Calculated properties

crystal	case	method	remark	result
β-Si3N4(0001) with 6.0 NH2 and 6.0 NH per nm²	band of the skeletal bend at Mo bonded to four N (mixed with the skeletal bend at N bonded to two C and Mo; 2 modes per cell) at the reacting site after the step N-H* + Mo(NtBu)2(NMe2)2 → N-Mo(NtBu)2(NMe2)* + HNMe2, 1.5 nm² cell	PBEsol	not checked against measurements; the product may have lower forms; less sure, as it couples to atoms that were held; rough, from few k-points	in-plane infrared intensity Ix + Iy per cell 11 km/mol
amorphous SiO2 with 4.1 OH per nm²	band of the Si-O stretch of O bonded to Hf and Si (mixed with the antisymmetric Hf-O stretch of O bonded to Hf and Si; the lower in wavenumber of 2 such; one mode per cell) at the reacting site after the step (O)2HfCl2* + H2O → (O)2HfCl(OH)* + HCl (earlier: HfCl4 binds at O-H and loses Cl as HCl, then the grafted group loses Cl as HCl to another O-H), 1.5 nm² cell	r2SCAN+rVV10	not checked against measurements; one small patch, and a learned potential made the glass; the product may have lower forms	absolute IR intensity A per cell (E-field perpendicular to the surface) 66 km/mol
clean Ge(100)-p(2×2) with buckled dimers	band of the antisymmetric deformation of CH3 bonded to C (mixed with the antisymmetric deformation of CH3 bonded to N; scissor of CH2 bonded to C and N; 9 modes per cell) at the reacting site after the step Hf(NEtMe)4 → Hf(NEtMe)3* + NEtMe*, 1.3 nm² cell	PBEsol	not checked against measurements; another conformer than in r2SCAN+rVV10; the product may have lower forms	absolute IR intensity A per cell (E-field perpendicular to the surface) 11 km/mol
bare Mo(110)	band of the umbrella of CH3 bonded to C (mixed with the antisymmetric deformation of CH3 bonded to C; the higher in wavenumber of 2 such; one mode per cell) at the reacting site before the step Et* + H* → C2H6 (earlier: C2H6 dissociates at a bond to H), 1.1 nm² cell	PBEsol	not checked against measurements	absolute IR intensity A per cell (E-field perpendicular to the surface) 2.8 km/mol
Ru(0001)-(2×2)-O (hcp hollow, 1/4 ML)	band of the antisymmetric C-H stretch of CH3 bonded to Al (2 modes per cell) at the reacting site after the step AlMe3 → AlMe2* + Me*, 1.0 nm² cell	r2SCAN+rVV10	not checked against measurements; the product may have lower forms	absolute IR intensity A per cell (E-field perpendicular to the surface) 2.9 km/mol
hydroxyl-terminated α-Al₂O₃(0001) (15.3 μ-OH/nm²)	band of the C-H stretch of CH bonded to two C (5 modes per cell) at the reacting site after the step O-H* + SiPh(OMe)3 → O-SiPh(OMe)2* + MeOH, 1.4 nm² cell	PBEsol	not checked against measurements; the product may have lower forms; rough, from few k-points	in-plane infrared intensity Ix + Iy per cell 36 km/mol
(101̄0) surface of AlN with one NH₂ group bonded to each outermost aluminum and one hydrogen atom to each outermost nitrogen	band of the Al-N stretch of NH2 bonded to Al (mixed with the motion of the slab's own bonds; the lower in wavenumber of 2 such; 5 modes per cell) at the reacting site before the step N-H* + HfCl4 → N-HfCl3* + HCl, 0.9 nm² cell	HSE06-D3(BJ)	not checked against measurements; this method's intensities are noisy here, and weak ones by twofold or more	absolute IR intensity A per cell (E-field perpendicular to the surface) 0.0 km/mol
otherwise H-covered Si(110)	band of the Si-H stretch of SiH bonded to three Si (one mode per cell) at the reacting site after the step Cl* + H* → HCl(g) (at two top atoms that face each other across a trough (Ge-Cl and Ge-H)), 1.3 nm² cell	r2SCAN+rVV10	not checked against measurements; the product may have lower forms	absolute IR intensity A per cell (E-field perpendicular to the surface) 9.2 km/mol
hydroxylated wurtzite ZnO(0001), with 5.6 bridging OH per nm²	band of the Zn-O stretch of OH bonded to Zn (one mode per cell) at the reacting site after the step O-H* + HfCl4 → O-HfCl3* + HCl, 1.1 nm² cell	r2SCAN+rVV10	not checked against measurements; the slab has an unscreened polarization field; the product may have lower forms	absolute IR intensity A per cell (E-field perpendicular to the surface) 6.7 km/mol
adsorbate-free W(110)	band of the rock of CH2 bonded to C and S (mixed with the rock of CH3 bonded to C; one mode per cell) at the reacting site after the step EtSH → SEt* + H* (EtSH dissociates at a bond to H), 1.1 nm² cell	PBEsol	not checked against measurements; the product may have lower forms	absolute IR intensity A per cell (E-field perpendicular to the surface) 0.0 km/mol
bare monoclinic HfO₂ (1̄11) slab	band of the umbrella of CH3 bonded to Si (3 modes per cell) at the reacting site after the step SiMe3Cl → SiMe3* + Cl*, 1.3 nm² cell	r2SCAN+rVV10	not checked against measurements; the product may have lower forms	absolute IR intensity A per cell (E-field perpendicular to the surface) 21 km/mol
amorphous InGaZnO₄ surface carrying 6.9 × 10¹⁴ OH/cm²	band of the antisymmetric Sn-C stretch of CH3 bonded to Sn (one mode per cell) at the reacting site after the step O-SnMe3* + H2O → O-SnMe2(OH)* + CH4 (earlier: SnMe4 binds at O-H and loses Me as CH4), 1.2 nm² cell	PBEsol	not checked against measurements; one small patch, and a learned potential made the glass; another conformer than in r2SCAN+rVV10; the product may have lower forms	absolute IR intensity A per cell (E-field perpendicular to the surface) 0.8 km/mol
zinc-blende ZnS(110), with one H2S for each top Zn, a third of them split into SH and H	band of the rock of SH2 bonded to Zn (mixed with the wag of SH2 bonded to Zn; 3 modes per cell) at the reacting site before the step S-H* + MoO2Cl2 → S-MoO2Cl* + HCl, 1.2 nm² cell	rev-vdW-DF2	not checked against measurements	absolute IR intensity A per cell (E-field perpendicular to the surface) 5.1 km/mol
bare TiN(100)	band of the Ti-Cl stretch of Cl bonded to Ti (one mode per cell) at the reacting site after the step HfCl4 → HfCl3* + Cl*, 1.2 nm² cell	rev-vdW-DF2	not checked against measurements; the product may have lower forms; less sure, as it couples to atoms that were held	absolute IR intensity A per cell (E-field perpendicular to the surface) 9.2 km/mol
adsorbate-free Pt(111)	band of the symmetric Ru-O stretch of O bonded to Pt and Ru (one mode per cell) at the reacting site after the step RuO4 → RuO3* + O*, 1.1 nm² cell	PBEsol	not checked against measurements; the product may have lower forms	absolute IR intensity A per cell (E-field perpendicular to the surface) 3.2 km/mol
Si0.5Ge0.5(100), with OH on each dimer's Si and H on its Ge, on alternate sides of the row	band of the bend of GeH bonded to three Si (2 modes per cell) at the reacting site after the step O-H* + SiMe3(NMe2) → O-SiMe3* + HNMe2, 1.2 nm² cell	PBEsol	not checked against measurements; one random arrangement of the alloy; the product may have lower forms	absolute IR intensity A per cell (E-field perpendicular to the surface) 0.8 km/mol
adsorbate-free Ir(111)	band of the bend of CH bonded to two C and Pt (mixed with the bend of CH bonded to two C and Ir; the 4th highest in wavenumber of 4 such; one mode per cell) at the reacting site after the step Pt(MeCp)Me3 → Pt(MeCp)Me2* + Me*, 1.0 nm² cell	rev-vdW-DF2	not checked against measurements; other bonds also changed, which the equation doesn't show; the product may have lower forms	absolute IR intensity A per cell (E-field perpendicular to the surface) 1.8 km/mol